Computed values

orthorhombic NbWSSe3 (space group Pmm2), vanadium at the Nb position (next to 4 S and 2 Se), 1/4 substitution
functional: r²SCAN+rVV10
remark: doubtful: the cells may differ in a second way, such as a distortion that only some of them made, so their differences needn't come from the stated change
substitution energy: 0.80 eV

monoclinic Si5GeN8 (space group Pm), C(N) (site 1 of 8), 1/16 substitution
functional: MACE-MPA-0+D3(BJ) (machine-learned potential)
substitution energy: 2.85 eV

rhombohedral barium titanate, Sb(Ti), 1/7 substitution
functional: r²SCAN
remark: doubtful: it includes the strain energy of another functional's geometry
substitution energy: 6.10 eV

cubic Mg3CuO4 (space group Pm-3m), Au(Cu), 1/4 substitution
functional: PET-MAD-S 1.6 (machine-learned potential)
substitution energy: 2.92 eV

orthorhombic ThIr (space group Cmcm), Cd(Ir), 1/12 substitution
functional: r²SCAN
substitution energy: 2.10 eV

monoclinic antimony trisulfide (Sb2S3) (space group C2/m), Mg(Sb) (3-fold site), 1/12 substitution
functional: MACE-MPA-0+D3(BJ) (machine-learned potential)
substitution energy: -1.72 eV

monoclinic Ga3Al2P3As2 (space group Cm), Zn(Ga) (next to 4 As), 1/9 substitution
functional: LDA
substitution energy: 0.79 eV

rhombohedral Hg3Al2S6 (space group R3), Sn(Al) (site 1 of 2), 1/6 substitution
functional: GGA-PBEsol
remark: doubtful
substitution energy: 2.19 eV

wurtzite silicon carbide, B(C), (0001)-oriented, in-plane biaxial strain of +1.5%, 1 of 18 sites doped
functional: revTPSS
remark: doubtful: it includes the strain energy of another functional's geometry
substitution energy: 2.27 eV

trigonal WMoN2 (space group P-3m1), vanadium at the W position, 1/9 substitution
functional: PET-OMat-S (machine-learned potential)
substitution energy: -1.80 eV

hexagonal Mg7Li (space group P-6m2), Pb(Mg) (site 2 of 3), 1/21 substitution
functional: SevenNet-0 (machine-learned potential)
substitution energy: -0.25 eV

orthorhombic GeSi15 (space group Amm2), In(Si) (site 4 of 8), 1/30 substitution
functional: GGA-PBEsol
remark: doubtful
substitution energy: 1.28 eV

monoclinic Ga2Al4As2PSb3 (space group Pm), Sn(Ga) (next to 1 As, 1 P and 2 Sb), 1/4 substitution
functional: vdW-DF-cx
remark: doubtful: it includes the strain energy of another functional's geometry
substitution energy: 0.98 eV

orthorhombic Ga2AlAs2Sb (space group Pmn21), P(Sb), 1/4 substitution
functional: GGA-PBE
remark: doubtful: it includes the strain energy of another functional's geometry
substitution energy: -0.50 eV

trigonal GaAlN2 (space group P3m1), Ge(Ga) (site 2 of 2), 1/8 substitution
functional: PBE+rVV10L
remark: doubtful: it includes the strain energy of another functional's geometry
substitution energy: 2.54 eV

monoclinic Ga3AlO6 (space group Cm), Sc(Ga) (site 3 of 3), 1/9 substitution
functional: LAK
remark: doubtful: it includes the strain energy of another functional's geometry
substitution energy: -3.13 eV

monoclinic Mo3ReS5Se3 (space group Pm), As(Se) (site 2 of 3), 1/6 substitution
functional: LDA
remark: doubtful: it includes the strain energy of another functional's geometry
substitution energy: 0.20 eV

cubic cobalt (Co) (space group Fm-3m), vanadium substitutional, 1/27 substitution
functional: GGA-PBE
remark: doubtful
substitution energy: -0.08 eV

rhombohedral Si3C2 (space group R-3m), N(C) (site 2 of 2), 1/16 substitution
functional: SevenNet-0 (machine-learned potential)
substitution energy: -1.00 eV

hexagonal WMoS4 (space group P-6m2), Nb(W), 1/4 substitution
functional: r²SCAN+D3(BJ)
substitution energy: -0.86 eV

rhombohedral silver chloride (AgCl) (space group R-3m), S(Cl), (111)-oriented, in-plane biaxial strain of +2.4%, 1 of 16 sites doped
functional: GGA-PBE
remark: doubtful: it includes the strain energy of another functional's geometry
substitution energy: 1.23 eV

H2CdO2 (space group P-3m1), Ag substituting for Cd, under +1% of biaxial strain in the (0001) plane (on the ordered crystal's own axes), 1 in 6
functional: GGA-PBE
remark: doubtful: it includes the strain energy of another functional's geometry
substitution energy: 2.80 eV

Zr2NbMoC4 (space group P-1), Si substituting for C (next to 2 Mo, 1 Nb and 3 Zr), 1 in 16
functional: GGA-PBE
substitution energy: 1.95 eV

trigonal TaSiC2 (space group P3m1), In(Ta) (site 1 of 4), 1/12 substitution
functional: GGA-PBE
remark: doubtful: it includes the strain energy of another functional's geometry
substitution energy: 1.08 eV